First-principles data

HSE12s run on (100) Sn2NiMg surface in Cmmm, #65, 6.9 Å film (remark: doubtful) finished: electronic density of states near the Fermi level (within about 0.2 eV) = 0.529 states/eV per atom
r²SCAN+rVV10 run on GaIn4ScN6 in P3, #143, neutral In monovacancy (site 1 of 2), 36-atom cell finished: total magnetic moment per cell = 3 μ_B, maximum site-projected spin moment = 0.707 μ_B
DFT (PBEsol) run on (101) In5ZnMg4 surface in P4/mmm, #123, 9.4 Å film finished: vacuum work function = 3.88 eV
HSE06 hybrid DFT run on Ga5InP4As2 in C222, #21, neutral Ga monovacancy (site 2 of 3), 24-atom cell, from the pure elements (remark: doubtful: it includes the strain energy of another functional's geometry) finished: defect formation enthalpy ΔHf = 4.69 eV
DFT-LDA run on δ-Al3Pd2, Zn replacing Pd, 1 in 18 finished: electronic density of states near the Fermi level (within about 0.4 eV) = 0.232 states/eV per atom
r²SCAN+D3(BJ)-ATM run on Au2RbCsO2 in Immm, #71 (remark: doubtful) finished: directional harmonic mean hole mass ⟨1/mh*⟩⁻¹ = 5.167 m_0
CHGNet 0.3.0 (machine-learned potential) run on (110) AuVNb2 surface in P4/mmm, #123, 4.6 Å film finished: surface formation energy = 1.28 J/m²
r2SCAN meta-GGA run on CuRbF3 in Cmmm, #65, Sr replacing Rb, 1 in 6 finished: unit-cell parameter a = 8.149 Å, b-axis length = 8.149 Å, lattice constant c = 4.074 Å, average nearest-neighbor distance at the 12-coordinate dopant site = 2.744 Å, relative change in volume per atom = -3.126 %
DFT (PBEsol) run on Ti2AgAu3Ga2 in P4mm finished: magnetic moment = 0.19 μB/atom
WC run on SrMgAgZn in R3m, (11-20) surface, 9.3 Å film finished: electronic density of states near the Fermi level (within about 0.2 eV) = 0.662 states/eV per atom
r2SCAN meta-GGA run on SnSeO5 in C2/c, #15 finished: V/N = 14.4 Å^3/atom
HSE06 hybrid DFT run on (100) GaAgMg2Ba surface in I4mm, #107, 7.0 Å film finished: calculated bandgap = 0.00 eV
r²SCAN+rVV10 run on FeTaTe2 in P3m1, #156, 2D form, 3 layers finished: electronic density of states near the Fermi level (within about 0.2 eV) = 0.217 states/eV per atom, spin polarization near the Fermi level = -85.31 %, maximum site-projected spin moment = 1.472 μ_B
PET-OMat-S (machine-learned potential) run on InNbTi2 in Cmcm, #63 finished: polycrystalline shear modulus in the Voigt-Reuss-Hill approximation = 48.77 GPa, modulus of elasticity (Hill average) = 128.2 GPa, ν_VRH = 0.314, polycrystalline longitudinal elastic wave velocity vl = 5.112 km s⁻¹, speed of sound (shear waves, polycrystal) = 2.661 km s⁻¹, elastic-constant Debye temperature TD = 336.5 K
LAK run on RhAsP in P21/c, #14 (remark: doubtful: it includes the strain energy of another functional's geometry) finished: E_form = -0.55 eV per atom
HSE06+D3(BJ) run on MoVS2Te2 in Cm, #8 finished: maximum site-projected spin moment = 1.297 μ_B
r2SCAN meta-GGA run on Fe13Ge3 in Pm-3m, Sb substituting for Ge, 1 in 6 finished: substitutional energy = 0.79 eV
DFT (PBEsol) run on Al7GaAs4Sb4 in R3m, #160, neutral Ga on the Sb site (site 1 of 4), 48-atom cell finished: calculated energy of the lowest unoccupied state relative to the highest occupied state = 0.000 eV
DFT-LDA run on (11-20) AlGaAs2 surface in P-3m1, #164, 5.6 Å film (remark: doubtful: the cell's symmetry or starting geometry may have kept it from a lower structure) finished: electronic density of states near the Fermi level (within about 0.2 eV) = 0.498 states/eV per atom
WC run on (0001) Mo2W4Ta3 surface in P-3m1, #164, 16.5 Å film (remark: doubtful: it includes the strain energy of another functional's geometry) finished: surface formation energy = 3.51 J/m²
DFT-LDA run on Ni2CaP4 in Fddd, #70 finished: calculated bandgap = 0.00 eV
HSE06 hybrid DFT run on AlSrSiH, (11-20) thin film, about 8 Å thick, with F for the outermost H finished: calculated bandgap = 1.29 eV
r2SCAN meta-GGA run on (10-10) IrTiSc surface in P-62m, #189, 3.8 Å film finished: surface formation energy = 2.01 J/m²
HSE06 hybrid DFT run on Pt3Ti5 in Cmmm, #65 finished: electronic density of states near the Fermi level (within about 0.4 eV) = 0.739 states/eV per atom
PET-OMAD-S (machine-learned potential) run on AgScSr2Te4 in P2/m, #10 finished: polycrystalline shear modulus in the Voigt-Reuss-Hill approximation = 21.06 GPa, modulus of elasticity (Hill average) = 54.56 GPa, largest normal-mode wavenumber at the simulation cell's Brillouin-zone center = 209.0 cm^-1, ν_VRH = 0.295, polycrystalline longitudinal elastic wave velocity vl = 3.553 km s⁻¹, speed of sound (shear waves, polycrystal) = 1.915 km s⁻¹
HSE06 hybrid DFT run on (110) Cu4Ni4Rh surface in I4/mmm, #139, 10.7 Å film (remark: doubtful) finished: vacuum work function = 4.16 eV
vdW-DF-C09 run on (10-10) TlYMg surface in P-62m, #189, 12.9 Å film finished: calculated bandgap = 0.00 eV
DFT (PBEsol) run on HfY2P3 in I4/mmm, #139, neutral Y monovacancy, 30-atom cell finished: electronic density of states near the Fermi level (within about 0.4 eV) = 0.210 states/eV per atom
r²SCAN+SOC run on (010) BiInS2 surface in P21/m, #11, 11.1 Å film finished: E_vac − E_CBM = 4.74 eV
r2SCAN meta-GGA run on (110) Pd3Sc2Y surface in P4/mmm, #123, 9.4 Å film finished: calculated bandgap = 0.00 eV
HSE06 hybrid DFT run on Chevrel-phase Mo3Te4, I replacing Te (3-fold site), 1 in 16 finished: calculated width of the largest electronic gap close to EF = 1.122 eV, calculated energy of the lowest unoccupied state relative to the highest occupied state = 0.000 eV; vs observed: undoped Mo3Te4 (hR15, R-3): band gap 0 eV (a metal, no gap)
mBEEF run on Bi2In2Ca in P63/mmc, #194, Mg replacing Ca, 1 in 6 (remark: doubtful: it includes the strain energy of another functional's geometry) finished: substitutional energy = 1.76 eV